r2SCAN+rVV10 run on monoclinic Hf0.5Zr0.5O2 of space group P21/c doped with Al (3.12% of cation sites) and Sc (3.12% of cation sites), compensated by vacancies on 1.56% of O sites, cell and ions relaxed to zero stress, single Hf15Zr15AlScO63 SQS cell finished: mean static permittivity (at fixed strain) = 18.3, lowest principal static permittivity (at fixed strain) = 15.4, middle principal static permittivity (at fixed strain) = 19.3, highest principal static permittivity (at fixed strain) = 20.2